First-principles data

crystal & space group & functional & remark & ΔE_mix vs. P63/m Ba3SrTa2O9 and P63/m Ca3SrTa2O9 [meV atom⁻¹] \\
\hline
Ta4Sr2Ca3Ba3O18 & P-6, no. 174 & r²SCAN+D3(BJ) & doubtful: the cell and its end members may not have kept one structure & 33.94 \\